alpha-B2O3 (P3121): theory against experiment

Lattice constant c
- calculated, r2SCAN meta-GGA: 8.355 Å
- calculated, DFT (PBEsol): 8.34 Å
- experiment: 8.34 Å

Cohesive energy
- calculated, diffusion Monte Carlo on cohesion (with LDA's fixed nodes): 6.71 eV/atom
- calculated, r2SCAN+rVV10: 6.81 eV/atom
- calculated, r2SCAN meta-GGA: 6.72 eV/atom
- calculated, the RPA on formation and cohesion (on r2SCAN's orbitals): 6.29 eV/atom
- calculated, AFQMC on cohesion (with the RPA's size correction): 6.63 eV/atom
- experiment: 6.4718 eV per atom (hexagonal, 0 K)